Computed values

an isolated pair of neutral H and Sc atoms, lowest electronic state found, spin-unrestricted by scalar-relativistic r2SCAN → net number of unpaired electrons at 0.25 Å 2, net number of unpaired electrons at 0.3 Å 2, net number of unpaired electrons at 0.35 Å 2, net number of unpaired electrons at 0.4 Å 0.00, net number of unpaired electrons at 0.45 Å 0.00, net number of unpaired electrons at 0.5 Å 0.00
an isolated pair of neutral V and Y atoms, lowest electronic state found, spin-unrestricted by scalar-relativistic Hartree-Fock (remark: unlike r2SCAN's) → net number of unpaired electrons at 1.5 Å 4, net number of unpaired electrons at 1.6 Å 6, net number of unpaired electrons at 1.8 Å 6, net number of unpaired electrons at 2 Å 6, net number of unpaired electrons at 2.2 Å 6
isolated neutral Cu–Hf diatomic system, lowest electronic state found, spin-unrestricted by scalar-relativistic r2SCAN (remark: spin-contaminated, so the true ground state's may differ) → net number of unpaired electrons at 2 Å 1, net number of unpaired electrons at 2.2 Å 1
isolated neutral Ge–Hf diatomic system, lowest electronic state found, spin-unrestricted by scalar-relativistic CCSD(T) (remark: unlike r2SCAN's) → net number of unpaired electrons at 1.3 Å 0.00
isolated neutral Ar–V diatomic system, lowest electronic state found, spin-unrestricted by scalar-relativistic PBE0 (remark: unlike r2SCAN's) → net number of unpaired electrons at 0.25 Å 1, net number of unpaired electrons at 1.3 Å 3, net number of unpaired electrons at 1.4 Å 3, net number of unpaired electrons at 1.5 Å 3
an isolated pair of neutral Na and Hf atoms, lowest electronic state found, spin-unrestricted by scalar-relativistic r2SCAN → net number of unpaired electrons at 2 Å 3, net number of unpaired electrons at 2.2 Å 3, net number of unpaired electrons at 2.4 Å 3, net number of unpaired electrons at 2.6 Å 3, net number of unpaired electrons at 2.8 Å 3
isolated neutral K–Nb diatomic system, lowest electronic state found, spin-unrestricted by scalar-relativistic r2SCAN → net number of unpaired electrons at 2.2 Å 6, net number of unpaired electrons at 2.4 Å 6, net number of unpaired electrons at 2.6 Å 6
isolated neutral He–Na diatomic system, lowest electronic state found, spin-unrestricted by scalar-relativistic r2SCAN → net number of unpaired electrons at 1.2 Å 1, net number of unpaired electrons at 1.3 Å 1, net number of unpaired electrons at 1.4 Å 1, net number of unpaired electrons at 1.5 Å 1, net number of unpaired electrons at 1.6 Å 1, net number of unpaired electrons at 1.8 Å 1
isolated neutral P–Zr diatomic system, lowest electronic state found, spin-unrestricted by scalar-relativistic LDA (remark: unlike r2SCAN's) → net number of unpaired electrons at 1 Å 1, net number of unpaired electrons at 1.3 Å 1, net number of unpaired electrons at 1.4 Å 1, net number of unpaired electrons at 1.5 Å 1
isolated neutral Al–Mn diatomic system, lowest electronic state found, spin-unrestricted by scalar-relativistic r2SCAN → net number of unpaired electrons at 0.45 Å 0.00, net number of unpaired electrons at 0.5 Å 0.00, net number of unpaired electrons at 0.6 Å 0.00, net number of unpaired electrons at 0.7 Å 0.00, net number of unpaired electrons at 0.9 Å 2, net number of unpaired electrons at 1 Å 2
isolated neutral N–Se diatomic system, lowest electronic state found, spin-unrestricted by scalar-relativistic r2SCAN → net number of unpaired electrons at 0.125 Å 3, net number of unpaired electrons at 0.15 Å 3, net number of unpaired electrons at 0.2 Å 3, net number of unpaired electrons at 0.25 Å 3, net number of unpaired electrons at 0.3 Å 3, net number of unpaired electrons at 0.35 Å 1
isolated neutral Fe–Hg diatomic system, lowest electronic state found, spin-unrestricted by scalar-relativistic MP2 (remark: unlike r2SCAN's) → net number of unpaired electrons at 1 Å 2